Calculated properties

| Crystal | Space group | System | Method | Result | lab value |
|---|---|---|---|---|---|
| KCNSe | Pbcm | - | DFT-r2SCAN | volumetric mass density 2.647 g/cc; average nearest-neighbor distance ⟨d_NN⟩ 1.778 Å; lattice parameter a 6.895 Å; b-axis length 6.822 Å; lattice parameter c 7.688 Å; mean distance between the Se site and its first-shell neighbors 1.784 Å | KCNSe (P21/c): density = 2.347 g/cm³ |
| rhombohedral calcium chromium sulfide (CaCr4S8) | No. 166 | antiferromagnetic order between adjacent (10-10) planes | DFT-PBEsol | volumetric mass density 3.337 g/cc; average nearest-neighbor distance ⟨d_NN⟩ 2.362 Å | - |
| ZrSi | Fm-3m | - | DFT-PBE | volumetric mass density 5.045 g/cc; average nearest-neighbor distance ⟨d_NN⟩ 2.698 Å; lattice parameter a 5.396 Å; average distance from the Si site to its 6 nearest neighbors 2.698 Å | ZrSi (FeB type, Pnma): density = 5.65 g/cm³ (x-ray) |
| rhombohedral Pt-Co-Al compound Pt3CoAl4 | No. 146 | - | DFT-PBEsol | volumetric mass density 11.28 g/cc; average nearest-neighbor distance ⟨d_NN⟩ 2.487 Å; lattice parameter a 6.808 Å; lattice parameter c 8.277 Å; average distance from the Co site to its 7 nearest neighbors 2.547 Å | - |
| trigonal K2Ge2Si2O7 | No. 164 | - | DFT-PBE | volumetric mass density 3.209 g/cc; average nearest-neighbor distance ⟨d_NN⟩ 1.883 Å; lattice parameter a 5.459 Å; lattice parameter c 7.853 Å; average distance from the Ge site to its 3 nearest neighbors 1.941 Å | - |
| monoclinic lead zinc nitride (PbZn2N2) | No. 10 | - | DFT-r2SCAN | volumetric mass density 8.157 g/cc; average nearest-neighbor distance ⟨d_NN⟩ 2.103 Å; lattice parameter a 4.111 Å; b-axis length 3.333 Å; lattice parameter c 5.667 Å; conventional-cell β 106.4 ° | - |
| NbMoSe2Te2 | P2/m | - | DFT-PBE | volumetric mass density 6.367 g/cc; average nearest-neighbor distance ⟨d_NN⟩ 2.642 Å; lattice parameter a 6.009 Å; b-axis length 3.464 Å; lattice parameter c 7.720 Å; conventional-cell β 102.3 ° | - |
| hexagonal Mg-Pd compound Mg2Pd | No. 180 | - | DFT-PBEsol | volumetric mass density 4.598 g/cc; average nearest-neighbor distance ⟨d_NN⟩ 2.726 Å; lattice parameter a 5.405 Å; lattice parameter c 13.28 Å; average distance from the Pd site to its 10 nearest neighbors 2.735 Å | - |
| orthorhombic ordered MgSn0.5Si0.5N2 | No. 39 | - | DFT-PBEsol | volumetric mass density 4.258 g/cc; average nearest-neighbor distance ⟨d_NN⟩ 1.864 Å; lattice parameter a 6.682 Å; b-axis length 6.650 Å; lattice parameter c 8.827 Å | - |
| orthorhombic AuPF4 | No. 65 | - | r²SCAN+D3(BJ) | volumetric mass density 5.589 g/cc; lattice parameter a 7.876 Å; b-axis length 8.673 Å; lattice parameter c 2.644 Å | - |
| orthorhombic La-In compound LaIn2 | No. 74 | - | DFT-r2SCAN | volumetric mass density 7.165 g/cc; average nearest-neighbor distance ⟨d_NN⟩ 3.097 Å; lattice parameter a 4.779 Å; b-axis length 7.736 Å; lattice parameter c 9.242 Å; average distance from the In site to its 4 nearest neighbors 2.986 Å | - |
| In2Ga3TiSb6 | Pmm2 | - | DFT-PBEsol | volumetric mass density 5.448 g/cc; average nearest-neighbor distance ⟨d_NN⟩ 2.689 Å; lattice parameter a 4.423 Å; b-axis length 13.16 Å; lattice parameter c 6.373 Å; average distance from the Ti site to its 4 nearest neighbors 2.694 Å | - |
| trigonal ordered In0.5Ga0.5Te | No. 156 | - | PBE+D3(BJ) | volumetric mass density 5.639 g/cc; average nearest-neighbor distance ⟨d_NN⟩ 2.690 Å; lattice parameter a 4.179 Å; lattice parameter c 34.25 Å; average distance from the Te site to its 3 nearest neighbors 2.768 Å | - |
| tetragonal cadmium rhodium germanide (CdRhGe3) | No. 107 | - | DFT-PBEsol | volumetric mass density 7.908 g/cc; average nearest-neighbor distance ⟨d_NN⟩ 2.577 Å; lattice parameter a 3.985 Å; lattice parameter c 11.46 Å; average distance from the Cd site to its 17 nearest neighbors 3.336 Å | - |
| orthorhombic ordered Hf0.25Zr0.75O2 | No. 25 | - | DFT-PBEsol | volumetric mass density 3.850 g/cc; average nearest-neighbor distance ⟨d_NN⟩ 1.987 Å; lattice parameter a 3.996 Å; b-axis length 6.476 Å; lattice parameter c 9.670 Å; average distance from the Zr site to its 5 nearest neighbors 2.037 Å | - |
| tetragonal potassium sodium lead nitride (KNaPbN2) | No. 115 | - | DFT-PBE | volumetric mass density 4.545 g/cc; average nearest-neighbor distance ⟨d_NN⟩ 2.467 Å; lattice parameter a 4.104 Å; lattice parameter c 6.450 Å; average distance from the Na site to its 4 nearest neighbors 2.356 Å | - |